Crystal, System, Functional, Remark, "Core-level Ru 3d5/2 binding energy (from the Fermi level, calibrated to one measured line) [eV]", Core-level Ru 3d5/2 binding-energy shift (relative to the substrate's own line) [eV], Initial-state part of the Ru 3d5/2 shift (relative to the substrate's own line) [eV], Final-state (screening) part of the Ru 3d5/2 shift (relative to the substrate's own line) [eV]
adsorbate-free Ru(0001), "surface Ru atom (bonded to 9 Ru, and to C and Mo of the adsorbate; level with the adsorbate-free surface's top heavy atom) beside intact adsorbed Mo(C6H6)2, coverage 0.99 per nm²", r2SCAN ΔSCF on r2SCAN+rVV10 geometries, "its lab check passed, but had no case like this; partly dissociated, with a bond stretched by over 18%; at best metastable, as a reacted form is lower", 279.62, -0.38, -0.31, -0.07